DFT results

Formula; System; Functional; Remark; Core-level Ta 4f7/2 binding energy (from the Fermi level, calibrated to one measured line) [eV]; Core-level Ta 4f7/2 binding-energy shift (relative to the substrate's own line) [eV]
clean (110) surface of tantalum; "surface Ta atom (bonded to 10 Ta, and to C of the adsorbate; level with the adsorbate-free surface's top heavy atom) beside reacted Pt(MeCp)Me3 (split into C8H13Pt (on Ta) and CH3 (on Ta)), coverage 0.81 × 10¹⁴ cm⁻²"; RPBE ΔSCF on r²SCAN+rVV10 geometries; "its lab check passed, but had no case like this; other products may be lower"; 21.86; 0.29